Calculated properties

The reaction Si-N + HF → Si-F + H-N of one molecule with one Si-N bond in amorphous SiOCN with 11% H (modelled as Si40O40N18C10H14) (at one 1.73 Å bond picked for a low transition state, with the attacked Si bonded to 2 O, 1 N and 1 C, and the leaving N to 3 Si at angles of 107° and 135° to the bond, with the molecule beside it, before it reacts) was studied in r2SCAN+rVV10 (remark: the glass is a bond-switching model), where its d(Si–N) between the attacked and leaving atoms equals 1.73 angstrom, its separation between the Si under attack and the incoming molecule's F equals 3.33 angstrom, its distance of the transferred hydrogen atom from the molecule's fluorine atom equals 0.98 angstrom and its N(leaving)–H(transferred) distance equals 3.44 angstrom. Ti(CH2) on the silicon-terminated (021) surface of C49-phase TiSi2 (lattice parameters a < c < b) was studied in rev-vdW-DF2, where its shortest interfacial Ti–Si bond, adsorbate Ti to surface Si equals 2.39 angstrom, its shortest titanium-titanium bond from adsorbate to surface equals 2.90 angstrom, its shortest interfacial C–Si bond, adsorbate C to surface Si equals 1.88 angstrom, its shortest interfacial C–Ti bond, adsorbate C to surface Ti equals 2.42 angstrom, its adsorbate Ti–C bond length equals 2.14 angstrom and its d_max(C-H) within the adsorbate equals 1.15 angstrom. I atom transfer from adsorbed SiF3I to the Si-terminated CoSi2(111) surface, leaving SiF3* was studied in RPBE//rev-vdW-DF2 (remark: the reactant is unbound in this method, so this means little), where its activation barrier relative to the adsorbed reactant equals 0.74 eV. Within RPBE on r2SCAN geometries, Mg on Rh's site at the intrinsic stacking fault on (111) in metallic rhodium (Fm-3m) (remark: not checked against measurements) is found to have an E_seg at the site nearest the fault plane, negative for binding of -0.169 eV. the reaction BH2Br* → BH2* + Br* on Mo(111) was studied in r2SCAN+rVV10//rev-vdW-DF2 (remark: the same calculation in rev-vdW-DF2 missed its lab check; no saddle, as the path falls straight to the products; a reactant or product has no intact minimum), where its peak energy of the proposed reaction pathway with respect to the gaseous reactant equals -2.68 eV. One triplet O2 molecule in amorphous Si44N62H26 (a model of SiN:H at 20 at.% H concentration) (lowest-energy solute site in one amorphous cell, centred 2.55 Å from the nearest atom of the solute-free host, minimum solute–host separation r(O–H) = 2.61 Å) was studied in r2SCAN on r2SCAN+rVV10 geometries (remark: not checked against measurements; the glass is a bond-switching model; the search can miss sites where the gas takes an electron or reacts), where its energy of solution from the gas phase (negative if energetically favourable) equals -0.11 eV. one He atom on free-standing pristine hexagonal bilayer SiO2 was studied in transition-state theory on HSE06-D3(BJ) on r2SCAN+rVV10 geometries (remark: not checked against measurements; rough, by a factor of ten or more; no tunnelling), where its log10 k (through-sheet barrier-crossing rate k in s⁻¹ per opening, from gas at 1 bar, 25 °C) equals 5.4 and its log10 k (through-sheet barrier-crossing rate k in s⁻¹ per opening, from gas at 1 bar, 400 °C) equals 6.5. Within r²SCAN, a Zn atom (bonded to 4 O; 3.72 Å from the defect) at an O vacancy (charge 0; the missing O was bonded to 3 In and 1 Zn; nearest metals Zn at 1.7 Å, In at 1.8 Å, In at 2.2 Å, In at 2.6 Å and Zn at 3.5 Å) in amorphous In-Ga-Zn-O (In:Ga:Zn = 2:1:1) (remark: not checked against measurements; a learned potential made the glass; with the core hole its sign may differ) is found to have an initial-state zinc 1s core-electron binding energy minus its mean value in the film without defects of -0.36 eV and an initial-state Zn 1s core-level binding energy shift relative to the same atom in the defect-free structure of 0.10 eV.